| compound | space group | method | remark | K_0 [GPa] |
|---|---|---|---|---|
| V5IrGa2 | I4/mmm, #139 | SevenNet-0 (machine-learned potential) | doubtful: it relaxed to a cell whose proportions differ from the given one's by over 8% | 193 |
| RbSc2F7 | Cmmm, #65 | SevenNet-l3i5 (machine-learned potential) | - | 73 |
| FrICl2 | R-3m, #166 | PET-MAD-S 1.6+D3(BJ) (machine-learned potential) | - | 23 |
| Pb7Se6Te | C2/m, #12 | DFT (PBEsol) | - | 52 |
| BaIrRhCu | R3m, #160 | DFT (PBEsol) | - | 90 |
| CuSn2 | Fm-3m, #225 | DFT (PBEsol) | - | 76 |
| MnFe2Co4Pd2 | P3m1, #156 | PET-OMat-S (machine-learned potential) | - | 52 |
| HfNb3Mo2N6 | P3m1 | PET-OMAD-S (machine-learned potential) | - | 301 |
| SrSn2Te3 | P-3m1, #164 | DFT (PBEsol) | - | 42 |
| HfTaNb6 | Amm2, #38 | DFT (PBEsol) | - | 172 |
| In3Al2P3Sb2 | Cm, #8 | DFT (PBEsol) | - | 61 |
| RbTlCdSe2 | C2/m | PET-OMat-S+D3(BJ) (machine-learned potential) | - | 17 |
| YScCr2O8 | I-4m2 | PET-OMat-S (machine-learned potential) | - | 128 |
| Cs2Na2MgCd3Sb4 | Cm, #8 | SevenNet-0 (machine-learned potential) | - | 17 |
| SrZnO2 (strontium zinc oxide) | P3_121, #152 | DFT (r2SCAN) | - | 103 |
| W2PdPt5 | C222, #21 | EAM (force field) | - | 219 |
| Sr2PbSnO | P4/mmm, #123 | DFT (PBEsol) | - | 52 |
| SnHgS2 | P-1, #2 | DFT (PBEsol) | - | 42 |
| Cs3Rb2I5 | C2/m, #12 | DFT (PBEsol) | - | 10 |
| Ba2MgGa7 | P-4m2, #115 | hybrid DFT (HSE06) | - | 48 |
| In4GaTe3Se2 | R3m, #160 | PET-MAD-S 1.6 (machine-learned potential) | - | 39 |
| Fe3CoNi4 | R3m, #160 | PET-OMat-S (machine-learned potential) | - | 43 |
| NiCuSn6 | R-3 | SevenNet-0 (machine-learned potential) | - | 58 |
| Pd5AuCu2 | I4/mmm, #139 | hybrid DFT (HSE06) | - | 157 |
| Zr3AuN | Pm-3m, #221 | PET-OMat-S (machine-learned potential) | - | 158 |
| Pt8Cu | I4/mmm, #139 | EAM (force field) | - | 280 |
| NbMo6 | R-3 | DFT (PBEsol) | - | 266 |
| Pd4Ni5 | I4/mmm, #139 | EAM (force field) | - | 152 |
| ZnCdW2Se8 | P2, #3 | PET-OMat-S (machine-learned potential) | - | 46 |
| Sc3MnC3 | Cmcm, #63 | DFT (PBEsol) | - | 153 |
| Mg4Pt5Al | P4/mmm | PET-OMAD-S (machine-learned potential) | - | 136 |
| Sr3AlO | Pm-3m, #221 | vdW-DF-cx | - | 43 |